TiO<sub>2</sub> in its rutile form ((100) film strained 25% of the way to the lattice of MoO2, space group C2, the ideal rutile cell's axes) was studied in DFT (PBEsol) (remark: not checked against measurements; its symmetry isn't settled), where its a equals 4.586 Å, its lattice constant b equals 4.656 Å, its unit-cell dimension c equals 2.898 Å and its formula unit volume V<sub>fu</sub> equals 30.94 Å³. Within DFT (r2SCAN), a symmetric Σ5 [001] tilt grain boundary on the (210) plane of CsCl-type NiAl containing Al in place of Ni (number of solute atoms per unit GB area = 1.36 nm⁻²) is found to have a minimum Al-Ni internuclear distance of 2.37 Å, a minimum Al-Al distance of 2.58 Å and a change in grain boundary normal expansion with respect to the clean boundary of 0.06 Å. Within PBEsol + Kubo-Greenwood, randomly placed Al atoms on Ru sites in intermetallic Ru<sub>2</sub>Al<sub>3</sub> (I4/mmm) (mean over directions with stationary atoms, defect-to-lattice-site ratio 12.0:100, or 30% of the ruthenium positions) (remark: not checked against measurements; the true value may be far higher, owing to localization) is found to have a residual resistivity ρ<sub>0</sub> of 327 uOhm cm and a specific residual resistivity of the defects ρ<sub>0</sub>/c of 27 μΩ cm per % of sites. Pd on Ga's site in wurtzite GaN (P63mc) (in its lowest form at each charge) was studied in DFT (r2SCAN) (remark: not checked against measurements), where its relaxation volume of the defect with charge 0 equals 5.5 Å³, its dE_f/dε for biaxial strain in the (001) plane, tension positive, q = 0 equals -99 meV/% and its ∂E<sub>form</sub>/∂ε for [100] uniaxial loading with free lateral relaxation, tensile strain positive, charge 0 equals -33 meV/%. Within optB88-vdW//rev-vdW-DF2, SiH<sub>2</sub>F(a) → SiHF(a) + H(a) on the Mo(321) facet (remark: not checked against measurements) is found to have an energy change of the surface reaction, each species adsorbed on its own of -0.36 eV. Pt_4 supported on hydroxylated α-Al<sub>2</sub>O<sub>3</sub> (0001) with 15.3 bridging OH/nm² (most stable structure that is 3D or stands on the surface) was studied in r2SCAN+rVV10, where its minimum intra-cluster Pt-Pt bond length equals 2.48 Å, its d<sub>min</sub> to surface H equals 2.00 Å, its net atomic charge summed over the cluster, Bader method equals -0.17 e, its sum of the Hirshfeld spin moments of the cluster atoms equals 2.0 Bohr magnetons and its metal–support adhesion energy of the whole cluster, with the free cluster held in its adsorbed shape (positive if bound) equals 3.43 eV. Within rev-vdW-DF2, adsorbed Mo(HBr)(NH) on β-phase Mo<sub>2</sub>N(001) with a mixed Mo–N termination is found to have an adsorbate net charge from Bader charge analysis of -0.34 e, a work function change upon adsorption at one adsorbate per 1.08 nm² of -0.65 eV and a highest-frequency harmonic mode of the adsorbate of 3379 cm-1. Within CCSD(T)//ωB97X-D3(BJ), the vapor-phase elimination of atomic H from BiH<sub>2</sub> to give BiH (remark: not checked against measurements) is found to have an energy required to break the bond at T = 0 K of 2.08 eV. a freestanding (110)-oriented cubic Fm-3m HfO<sub>2</sub> thin film with a thickness of 5 cation layers (clean slab with symmetry constraints) was studied in r2SCAN+rVV10 (remark: the same calculation in HSE06 missed its lab check; keeps its phase only while its symmetry is held; the k-mesh can miss a band edge), where its average bulk-referenced IP of the two surfaces equals 5.60 eV. the SnCl(CO) + Cl⁻ channel of DEA to gaseous SnCl<sub>2</sub>(CO) was studied in r2SCAN-D4//ωB97X-D3(BJ) (remark: not checked against measurements), where its 0 K thermochemical threshold energy equals 0.13 eV. Within RPBE//rev-vdW-DF2, the elementary step NbI<sub>5</sub>(ads) + H(ads) → NbI<sub>4</sub>(ads) + HI(ads) on the Si-terminated (10-12) surface of NbSi<sub>2</sub> (remark: this method puts whole depositions too far uphill; the surface itself rearranges) is found to have an energy change of the surface reaction, each species adsorbed on its own of 0.38 eV. Within scalar-relativistic PBE0, an isolated neutral Ar–Mn atom pair (most stable electronic state found within the spin-unrestricted approach) (remark: unlike r2SCAN's) is found to have a 2M_S at R = 1.5 Å of 5.